{"compound": "ZnPd2Ca", "space_group": "R-3m", "method": "r2SCAN meta-GGA", "remark": "metallic, and in good metals electrons carry most of the heat", "bulk-to-shear modulus ratio": 2.16, "longitudinal sound velocity [km/s]": 3.70, "shear wave velocity [km/s]": 1.98, "average sound velocity [km/s]": 2.21, "characteristic Debye temperature Θ [K]": 244, "minimum lattice contribution to the thermal conductivity [W m-1 K-1]": 0.59}
{"compound": "Au2NbMg", "space_group": "P4/mmm", "method": "r2SCAN meta-GGA", "remark": "metallic, and in good metals electrons carry most of the heat", "bulk-to-shear modulus ratio": 2.76, "longitudinal sound velocity [km/s]": 3.99, "shear wave velocity [km/s]": 1.97, "average sound velocity [km/s]": 2.21, "characteristic Debye temperature Θ [K]": 255, "minimum lattice contribution to the thermal conductivity [W m-1 K-1]": 0.66}